the reaction MoO(CH2CHCH2)* → MoO* + CH2CHCH2* on Mo(321); RPBE//rev-vdW-DF2; activation barrier from the adsorbed reactant 0.56 eV
amorphous indium-zinc oxide (1:1 In:Zn), In atom (bonded to 6 O; 3.81 Å from the defect) at interstitial H (charge -1; as a hydroxyl; nearest metals Zn at 2.4 Å, Zn at 2.5 Å, In at 2.5 Å, In at 2.6 Å and In at 2.7 Å); DFT-r2SCAN (remark: such values missed their lab check, which had only other elements; a learned potential made the glass; it may ionize in a larger cell; metals trap two of the electrons, and in HSE06 such forms are almost never as stable as charge +1; includes a lasting rearrangement of the glass); quadrupole coupling C_Q of ¹¹⁵In 227 MHz; field-gradient asymmetry η 0.63
monoclinic HfO2 [P21/c], P on Hf's site, charge -1, C1 symmetry; RPBE at r2SCAN's lattice; mean distance from P to 3 O neighbours (for the defect's P) 1.689 Å
Ta₂O₅ (amorphous), reaction Ta-O + H2 → Ta-H + H-O of one molecule with one Ta-O bond, a single typical 1.95 Å bond between the attacked Ta (bound to 6 O) and the leaving O (bound to 2 Ta, bond angle 145°); r2SCAN on r2SCAN+rVV10 geometries (remark: the same calculation in r2SCAN+rVV10 missed its lab check on reaction energies; a learned potential made the glass; other bonds change too; the search is unsure in glasses with a metal; reducing the cations instead may be far more favourable; the attacked bond doesn't fully break); reaction energy (from the free gas and the empty glass, negative if favourable) 1.49 eV
eta-Nb₃Ni₂Si, DFT-r2SCAN optimised crystal structure; r2SCAN+SOC + Boltzmann transport with a constant relaxation time (remark: the same calculation in r2SCAN missed its lab check on Hall coefficients for a constant mean free path; may not be converged); ordinary weak-field Hall coefficient at 295 K (negative if electron-like) -1.62 ×10⁻¹⁰ m³/C
aniline adsorbed on 4H-SiC(0001), with one OH on each top Si atom, adsorbed without dissociation, 1.02/nm²; ωB97M-V//r2SCAN+rVV10 (remark: not checked against measurements; an idealized termination); adsorption energy (negative if bound) -0.67 eV
cubic aluminium arsenide, tin atom occupying an arsenic lattice site (Sn_{As}), q = -1; PBEsol (partly with r2SCAN force constants) + T-matrix (remark: not checked against measurements; the defect's scattering is probably a little low; a weak resonance can come from the cell's size); resonant phonon-scattering frequency 1.9 THz
CH₃CH₂CH₂CH₂* → CH₃CH₂CH₂CH* + H* on the Si-terminated NbSi₂(101̄2) surface; r2SCAN+rVV10//rev-vdW-DF2 (remark: the same calculation in rev-vdW-DF2 missed its lab check; the barrier may be too low, as DFT didn't follow the whole path); activation barrier from the adsorbed reactant 0.93 eV